DFT results

V<sub>13</sub>BaO<sub>18</sub> (P-1) was studied in r²SCAN+U, where its net spin moment equals 0.0 μB per atom.
In<sub>2</sub>BaSb<sub>4</sub> (Pnma) (temperature: 600, bands: hse06, carriers: holes, doping: 19) was studied in AMSET without the carriers' screening of phonons (r²SCAN's bands fitted to HSE06's, with spin-orbit coupling), where its Seebeck coefficient calculated with AMSET at 600 K and a hole concentration of 10¹⁹ cm⁻³ equals 261 μV K⁻¹, its (S²σ)_max for hole doping (AMSET, T = 600 K) equals 4.6 μW/(cm K²), its maximum p-type power factor along the best axis at 600 K from AMSET equals 15.8 μW/(cm K²), its thermoelectric power factor (PF) anisotropy ratio, best/worst axis, with hole doping optimized for the best axis (AMSET, T = 600 K) equals 86.1 and its figure of merit zT at 600 K and optimal hole doping, using an assumed value of κ<sub>l</sub> equals 0.23.
Within r2SCAN, V<sub>2</sub>TiN (P4/nmm) is found to have a solar absorptivity of a planar surface of 41 %, a visible light transmission (VLT) at 200 nm film thickness of 0.00 %, a LSPR quality factor −ε′/ε″ (λ = 555 nm) of 0.01 and an optical reflectance for 555 nm light of 54 %.
GaHoO<sub>3</sub> (Pnma) was studied in HSE06 (remark: 4f levels left out), where its calculated electronic band gap equals 5.9 eV.
Cu<sub>2</sub>MgP<sub>2</sub>O<sub>8</sub> (P1) was studied in r²SCAN+U with the gap of HSE06, with independent particles, where its film k at 248 nm equals 0.35 and its refractive index n of the film at 248 nm equals 1.73.
IrBi2 (P21/c) was studied in r²SCAN+rVV10, where its charge-current spin polarization P<sub>j</sub> (majority spin positive) equals 0.00 %, its v<sub>F</sub> (rms) equals 4.04 10⁵ m/s, its minimum plasma energy ħω_p over all directions equals 0.72 eV, its ρλ product equals 163.1 10⁻¹⁶ Ω m², its resistivity times electron mean free path along the axis where the product is smallest equals 127.9 10⁻¹⁶ Ω m² and its resistivity scaling figure of merit ρ<sub>0</sub> × λ (worst axis) equals 363.3 10⁻¹⁶ Ω m².
Within r2SCAN, Ta<sub>2</sub>ZrC<sub>3</sub> (P-3m1) is found to have a bulk modulus of 302 GPa.
Within r2SCAN, VW2Mo2 (C2/m) is found to have a ρ<sub>calc</sub> of 13.29 g/cm3, an energy relative to competing phases of 19 meV per atom, a cohesive energy of 6.44 eV atom⁻¹ and a D(E<sub>F</sub>) of 0.43 per eV per atom.
Within r²SCAN+rVV10, a BeCd<sub>4</sub>Te<sub>5</sub>(210) slab (I-4) is found to have an ionization potential of 5.5 eV.
Within r2SCAN, Ag<sub>11</sub>Sr<sub>3</sub> (Immm) is found to have a charge-current spin polarization P<sub>j</sub> (majority spin positive) of 0.00 %, a minimum plasma energy ħω_p over all directions of 4.59 eV, a maximum plasma frequency over all directions of 5.22 eV, a ρλ product of 17.8 10⁻¹⁶ Ω m², a resistivity times electron mean free path along the axis where the product is smallest of 15.5 10⁻¹⁶ Ω m² and a resistivity scaling figure of merit ρ<sub>0</sub> × λ (worst axis) of 19.5 10⁻¹⁶ Ω m².
HgGaAlSe4 (I-4) was studied in r²SCANh, where its high-frequency dielectric constant equals 6.62, its lowest zone-center optical phonon frequency equals 50 1/cm and its maximum phonon frequency ω<sub>max</sub> at Γ (with NAC) equals 382 1/cm.
Within r2SCAN, Mg2VRh5B2 (P4/mbm) is found to have a modulus of rigidity (G) of 96 GPa and an elastic modulus (E) of 250 GPa.